First-principles data

Task: estimate the HSE06 ΔSCF on r2SCAN+rVV10 geometries result for an N atom (in C8H24N4Ta; bonded to 2 C and Ta; accepting an H bond from O; one of 4 alike) of the adsorbed product of the step O-H* + Ta(NMe2)5 → O-Ta(NMe2)4* + HNMe2 on hydroxylated α-Al2O3(0001), with 15.3 bridging OH per nm² (coverage 0.73 per nm²) (remark: not checked against measurements; the product may have lower forms).
Answer: ΔBE(N 1s) referenced to N with 2 C neighbors and one Ta neighbor in gaseous Ta(NMe2)5, 5-atom average -1.15 eV

Q: What does rev-vdW-DF2 give for an ordered monolayer of the phosphonic acid C11H26NO3P (R-PO(OH)2 → RPO3H* + ½ H2, R = 11-aminoundecyl) on clean aluminum (111) surface (3.63 molecules/nm², 1 per cell) (remark: this kind of calculation missed its lab check)?
A: The monolayer thickness (top atom of the uncoated surface to top atom of the molecules, excluding H) is 12.5 Å.